Simulation summary

* trigonal MnSe2 in P-3m1, in the unit cell of MnS2: r2SCAN+rVV10 average distance from each atom to its closest neighbor 2.430 Å, average nearest-neighbor distance at the 3-coordinate Se site 2.430 Å